Hf-on-Zn substitutional defect near the amorphous HfO2/amorphous InGaZn4O7 heterointerface, 0.2 Å into the amorphous HfO2 from interface 1, at a site bonded to 4 O by TASK (remark: one site in one model; shallow levels aren't counted) → stable charge state q for any E_F in the a-InGaZn4O7 gap 2 e
indium interstitial close to the amorphous Al2O3/amorphous InGaZn4O7 interface, 4.7 Å into the amorphous InGaZn4O7 from interface 2, bonded to 5 O at charge +3 by TASK (remark: one site in one model; shallow levels aren't counted; includes a wider rearrangement of the stack; the defect moves or rebonds away from this site) → stable charge state q for any E_F in the a-InGaZn4O7 gap 3 e